Calculated properties

Compound, Symmetry, Theory, Bulk modulus [GPa]
La2NiRh2, Cmce, r2SCAN meta-GGA, 103